Boltzmann equation in r2SCAN+U gives MnAl2O4 in Pnma a proportion of κ_lat due to intermode phonon tunnelling at room temperature (Boltzmann transport, r²SCAN+U) of 6.42 % and a r2SCAN+U BTE mode-averaged phonon linewidth normalized by frequency at room temperature of 1.55 %.

r2SCAN meta-GGA gives BaGeAs2 in I-42d a crystal density of 5.24 g/cm^3, a formation energy with respect to competing phases of 42 meV/atom and a cohesive energy of 3.63 eV/atom.

r2SCAN meta-GGA predicts that Mg2Mo3O8 in R3m has a heat of formation of -2.34 eV/atom.

HSE06+D3 gives WBSe2S in P3m1 a magnetic moment per atom of 0.00 μB per atom.